Calculated properties

When CdNiC2O6 in R-3 (+2% biaxial strain parallel to (0001), zero out-of-plane strain) is calculated with HSE06, the maximum atom-resolved spin moment is 1.789 μB and the ⟨σ_∥⟩ (tension positive) is 6.047 GPa.